Within DFT-LDA, the (110) surface of NiCuSe2S2 in P2/m (8.7 Å film) is found to have a work function Φ of 5.04 eV.

Within DFT (PBEsol), the (100) surface plane of RhLaSi3 in I4mm, tetragonal (8.5 Å film) is found to have a work function Φ of 4.03 eV.

The (110) surface plane of Al2Ru in I4/mmm, tetragonal (8.9 Å film) was studied in DFT (PBE), where its work function Φ equals 4.42 eV.

Within DFT-LDA, the (11-20) surface of Au2Ag in P-3m1 (7.2 Å film) is found to have a work function Φ of 5.10 eV.

Within RPBE, the (010) surface of PdCuSn2 in Pnnm (7.0 Å film) is found to have a work function Φ of 3.92 eV.

The (010) surface plane of CoFe3 in Cmmm, orthorhombic (8.1 Å film) was studied in DFT (PBE), where its work function Φ equals 4.83 eV.

Within DFT (PBEsol), the (001) surface plane of AgMg2 in I4/mmm, tetragonal (15.1 Å film) (remark: doubtful: the k-mesh, or the interpolation on it, may be too coarse) is found to have a work function Φ of 3.37 eV.

A (10-10) film of LiAg (about 8 Å thick) was studied in WC, where its work function Φ equals 3.44 eV.

A (0001)-cut slab of SnMo3 (about 9 Å thick, with Ga for the outermost Sn) was studied in DFT (PBEsol), where its work function Φ equals 4.94 eV.

Within DFT-LDA, a sheet of TiSSe in R3m (5 layers) is found to have a work function Φ of 6.06 eV.

An isolated sheet of NiCoO4 in P2/m, monoclinic (2 layers) was studied in DFT (PBEsol), where its work function Φ equals 7.65 eV.

Within PBEsol+D3, a Bi atom occupying a Te lattice site (site 4 of 4) in a sheet of Ga3Te2Se (1 in 12) (remark: doubtful: the k-mesh, or the interpolation on it, may be too coarse) is found to have a work function Φ of 4.94 eV.